## Hf3TiO8 (Immm)
r2SCAN results
Debye temperature Θ<sub>D</sub> from the average sound velocity: 528.8 K

## monoclinic Y<sub>2</sub>IrNi (010) (P2<sub>1</sub>/m, monoclinic), 8.1 Å thick film
PET-OMat-S (machine-learned potential) results
surface energy σ: 1.29 J/m^2

## tetragonal NiAu<sub>4</sub>Cu<sub>5</sub> (110) (P4/mmm, tetragonal), 4.1 Å thick film
optPBE-vdW results
electronic DOS in a window of about ±0.2 eV centered on the Fermi energy: 0.586 states/eV per atom

## MgZn3Te4, (11-20) film, about 11 Å thick, with O for the outermost Te
HSE06 results
calculated E<sub>g</sub>^dir: 2.690 eV

## trigonal BaGa<sub>2</sub>Ge<sub>2</sub> (P-3m1, trigonal), substitutional Cu on the Ge site, 16.7% Cu doping
r2SCAN results
electronic DOS in a window of about ±0.4 eV centered on the Fermi energy: 0.297 states/eV per atom

## monoclinic NaSeAsS (Cc, monoclinic), neutral O interstitial defect, periodic cell with 32 atoms
LDA results
calculated largest E<sub>g</sub> near the Fermi energy: 0.862 eV
calculated HOMO-LUMO energy gap ΔE<sub>HL</sub>: 0.862 eV

## monoclinic Y<sub>7</sub>LuAsP<sub>3</sub>Te<sub>4</sub> (C2/m, monoclinic), far configuration
r2SCAN+SOC results
electronic DOS in a window of about ±0.4 eV centered on the Fermi energy: 0.344 states/eV per atom

## tetragonal TaB<sub>2</sub> (I4<sub>1</sub>/amd, tetragonal)
HISS results
electronic DOS in a window of about ±0.2 eV centered on the Fermi energy: 0.262 states/eV per atom